NiNb2O6 (Pbcn)
functional: r2SCAN+U
spin polarisation of a current along its best direction: 0.0 %
largest altermagnetic splitting: 0.00 eV
mean altermagnetic splitting: 0.000 eV
lead of the best altermagnetic order over the best other: 0.0 meV per magnetic atom

La₂C₂Sb (C2/m)
functional: r²SCAN
density: 5.81 g/cm³
cohesive energy: 5.87 eV/atom
states at Fermi level: 0.339 per eV per atom